Calculated properties

Crystal, Symmetry, System, Theory, Remark, Result
first transition state in the aqueous cleavage of the Si-N bond of SiCl(OH)2-NHSiH3 (a cluster model of nitride with leftover Cl) by OH⁻, -, "3 further explicit waters, etchant at 1 mol/L, associative path; at this point: Si-O forms and H transfer", B3LYP-D4/C-PCM, -, silicon–nitrogen separation along the bond to the leaving group 1.716 angstrom; magnitude of the imaginary vibrational frequency 147 cm-1; Si···O distance for the bond being formed 2.580 angstrom; attack angle relative to the bond to the leaving group 83 deg
"HfO2:Sc (Pca2₁, 6.25% cation-site substitution, 1.56% of O sites vacant for charge balance)", -, "(001) layer strained biaxially by -2%, random alloy modelled by a single Hf30Sc2O63 SQS, no domain walls, long axis as 1 and polarization direction as 3, fluorite taken as the nonpolar reference", DFT (LDA), not checked against measurements, stiffness coefficient C11 470 GPa; stiffness coefficient C22 416 GPa; stiffness coefficient C33 439 GPa; stiffness coefficient C23 161 GPa; stiffness coefficient C13 158 GPa; stiffness coefficient C12 215 GPa
cubic zinc-blende Al0.75Sc0.25N with 12.5% of the cations substituted by Y, -, "zero external stress, random alloy modelled by one Al30Sc12Y6N48 SQS", r2SCAN+rVV10, -, volume per cation 24.25 Å³
substitutional Al atom occupying the Hf site at the (011) wall between head-to-tail 90° domains in polar orthorhombic Hf0.5Zr0.5O2 (Pca21), -, "a twin that exchanges b and c, by the operation (a,c,b), cations ordered in planes that alternate along a, charge -1, defect at (0, 0, 0) of the non-polar parent's cell, one defect per 75 Å² of wall, wall moving with oxygen staying in its cation tetrahedron", r2SCAN on r2SCAN+rVV10 geometries, "not checked against measurements; the periodic cell distorts the wall's potential step; the wall slides freely from some places; uncorrected for its images' field, which can attract the wall", "Ea for domain-wall motion past the defect (overall, easy direction) 0.313 eV; ΔE_barrier for the DW to pass the defect, overall, harder direction 0.359 eV"
LiTl, Pm-3m, r2SCAN structure, LAK + Boltzmann transport with a constant mean free path, the same calculation in r2SCAN missed its lab check, Hall carrier concentration nH at 295 K (from the magnitude of the mean RH) 47.3 ×10²² cm⁻³; 295 K Hall mobility per nm of MFP 0.153 cm² V⁻¹ s⁻¹
Rh self-diffusion along the Σ3 (112)[1-10] symmetric tilt grain boundary in fcc Rh, -, -, DFT-r2SCAN, this method missed its lab check, vacancy formation energy of Rh 1.56 eV; E_f(Rh_i) 2.86 eV
H-covered Si(001)-2×1, -, "band of the twist of SiH2 bonded to two Si (2 modes per cell) at the reacting site before the step H* + H* → H2(g) (with both atoms from the first of two neighbouring top atoms that aren't dimerised (SiH-H and SiH-H); each site atom also has an outer H), 2.4 nm² cell", r2SCAN+rVV10, -, harmonic vibrational frequency of the band's lowest mode 602 cm-1; harmonic frequency ω of the band's highest-frequency mode 606 cm-1
TaCl5 adsorbed on β-Si3N4(0001) carrying 6.0 F atoms and 6.0 NH groups per square nanometre, -, "coverage 0.67 × 10¹⁴ cm⁻², molecular state", r2SCAN+rVV10, -, sum of the net atomic Bader charges over the adsorbate 0.02 e; vacuum-level change caused by the adsorbate 0.12 eV
reaction AlCl2(NCO)(g) + e⁻ → AlCl(NCO)⁻(g) + Cl(g), -, -, PBE0-D3(BJ)//ωB97X-D3(BJ), not checked against measurements, thermochemical threshold at 0 K 2.65 eV
germanium, -, "substitutional gallium neighboring a vacancy, total spin moment of 1 μB in the -2 charge state and 0 μB in the -3 charge state", HISS, "such barriers missed their lab check, and real ones can be far lower", "classical barrier to electron trapping by the defect in charge state -2, from configuration-coordinate curves 0.01 eV; Marcus electron-capture barrier, q = -2 0.03 eV; Eb (Marcus), hole capture, q = -3 0.70 eV"
Ru(cymene)(tmm) adsorbed on Ru(0001) precovered with 5.0 H per nm², -, "1.59 nm² cell, cymene: p-cymene, tmm: trimethylenemethane", rev-vdW-DF2, this method missed its lab check on clean surfaces; the search may have missed a lower arrangement of the layer, adsorbate binding energy (negative = attractive) -1.64 eV; adsorption energy penalty vs. the clean surface (positive = weaker binding) 0.16 eV
amorphous In-Ga-Zn-O (In:Ga:Zn = 4:1:1), -, "In atom (bonded to 6 O; 3.38 Å from the defect) at interstitial H (charge -1; as a hydroxyl; nearest metals In at 2.4 Å, In at 2.5 Å, In at 2.8 Å, In at 2.9 Å and In at 2.9 Å)", DFT-r2SCAN, "such values missed their lab check, which had only other elements; a learned potential made the glass; it may ionize in a larger cell; metals trap two of the electrons, and in HSE06 such forms are almost never as stable as charge +1; includes a lasting rearrangement of the glass; the sign means little, as η is near 1", C_Q (e²qQ/h) of ¹¹⁵In 149 MHz; EFG tensor asymmetry 0.91
reaction H2* + I* → HI* + H* on Si-terminated hexagonal MoSi2(10-11), -, -, rev-vdW-DF2, this method missed its lab check; the surface itself rearranges; DFT didn't follow the whole path, activation energy relative to the separately adsorbed reactants 1.23 eV
hydroxylated m-HfO2(-111) with terminal and bridging OH coverages of 2.3 and 2.3 nm⁻², -, "surface Hf atom (bonded to 6 O, and to Cl of the adsorbate; 1.5 Å below the adsorbate-free surface's top heavy atom) beside reacted HCl (split into Cl (on Hf) and H (on O)), surface coverage 0.76 nm⁻²", HSE06 ΔSCF on r2SCAN+rVV10 geometries, "its lab check passed, but had no case like this; its calibration, in a metal, may not carry over; other products may be lower; less sure for a transition metal in a compound", "Hf 4f7/2 core-level binding energy (CLBE, from the surface's pre-adsorption vacuum level, aligned to one measured peak) 21.39 eV"
C, Fd-3m, "F on C's site, net spin 1 μB at charge +2 and 0 μB at charge +1", DD-r2SCAN, may be a broken-symmetry spin state, mass-weighted structural difference ΔQ = (Σ mi ΔR_i²)^½ between charge states +2 and +1 2.07 amu^½ Å; ΔR_max between charge states +2 and +1 0.45 angstrom
"Co (0001), bare", -, "inhibitor layer of acetic acid (bound by AcOH → C2H3O2* + ½ H2), simulation cell cross-section 1.47 nm²", r2SCAN+rVV10, this method missed its lab check on layers' densities and losses, reaction energy per additional molecule on increasing the coverage from 0 to 0.7 nm⁻² -1.20 eV; reaction energy per additional molecule on increasing the coverage from 0.7 to 1.4 nm⁻² -1.11 eV; reaction energy per additional molecule on increasing the coverage from 1.4 to 2 nm⁻² -1.18 eV; reaction energy per additional molecule on increasing the coverage from 2 to 2.7 nm⁻² -1.13 eV; reaction energy per additional molecule on increasing the coverage from 2.7 to 4.1 nm⁻² -1.21 eV; reaction energy per additional molecule on increasing the coverage from 4.1 to 4.8 nm⁻² -1.22 eV
a regular O atom near the interface of amorphous Al2O3 on amorphous In3GaZn2O8, -, "6.7 Å into the amorphous In3GaZn2O8 from interface 2, total charge +1, reaction: O-H → H on another O, sought towards the channel's middle", r2SCAN + harmonic transition-state theory, one path at one site in one model; only H's modes are counted; no tunnelling; not checked against measurements, reverse H/D kinetic isotope effect at 125 °C 3.5; reverse H/D kinetic isotope effect at 400 °C 2.2
gaseous HfOF2⁺, -, "doublet, cation of: difluorooxohafnium", ωB97X-D3(BJ), -, ZPE correction 0.162 eV
isolated system of one neutral selenium atom and one neutral cesium atom, -, "unrestricted formalism, lowest electronic state obtained", scalar-relativistic r2SCAN, -, N↑ − N↓ at 2.2 Å separation 1; N↑ − N↓ at 2.4 Å separation 1; N↑ − N↓ at 2.6 Å separation 1
aqueous-phase [MoCl(OH)3(H2O)2], -, "distorted octahedral, triplet", ωB97M-V/SMD//B3LYP-D4 with no outer waters, -, energy of the highest occupied molecular orbital -8.620 eV; orbital energy of the possibly diffuse LUMO 0.373 eV; ΔG_solv (implicit solvent) -138.4 kJ mol⁻¹; dipole moment 10.26 D
AlCl3(ads) on surface-fluorinated monoclinic-phase ZrO2(-111) with 18.0 F per 100 Å², -, "coverage 0.75 × 10¹⁴ cm⁻², molecular state", r2SCAN+rVV10, "the surface is metastable, as it has a lower form; a bond of the surface opens", highest harmonic wavenumber of the adsorbate 633 cm-1
ruthenium monoaluminide, Pm-3m, "freestanding (110) thin film (t = 0.63 nm), 3 atomic layers thick, top surface covered by an ordered fluorine overlayer at 7.9 atoms nm⁻²", RPBE on rescaled r2SCAN geometries, not checked against measurements, "E_ads per F atom (vs. ½ F2, negative = exothermic, ZPE excluded) -3.27 eV"
"ZrO2:Ba (Pca2₁, 9.38% cation-site substitution, 4.69% of O sites vacant for charge balance)", -, "zero external stress, random alloy modelled by one Zr29Ba3O61 SQS", DFT-r2SCAN, not checked against measurements; the polar phase is strongly distorted, a-axis lattice constant 5.314 angstrom; cell length b 5.138 angstrom; lattice constant c 5.198 angstrom
substitutional Zr on the W site in amorphous W2N, -, arithmetic mean over sites, RPBE on r2SCAN geometries, not checked against measurements; a learned potential made the glass; some hops end in hardly any well; some hops don't start from their lowest state; sites were chosen for an easy hop of the host's atom, energy barrier for hopping into an adjacent W vacancy 0.70 eV